[optB88-vdW//rev-vdW-DF2] the reaction SiClOH* → OH* + SiCl* on Ru/Si-terminated CsCl-type RuSi(110) (remark: not checked against measurements): energy change of the surface reaction, each species adsorbed on its own = 0.71 eV
[scalar-relativistic r2SCAN] single gas-phase pair of neutral Ba and Lu atoms, lowest state found, head-on (180° c.m. scattering), c.m. energies (remark: not checked against measurements): distance of closest approach at 1000 eV = 0.745 angstrom, distance of closest approach at 3000 eV = 0.551 angstrom